Computed values

Crystal, Symmetry, Theory, −ΔE_RPA for H2 uptake [eV per molecule]
Sc6Ni2Ru, Immm, the RPA on a reaction (on r2SCAN's orbitals), 2.08
Zr8Ru3Zn, P4/mmm, the RPA on a reaction (on r2SCAN's orbitals), 1.97
Ti2MoCd, P4/mmm, the RPA on a reaction (on r2SCAN's orbitals), 1.20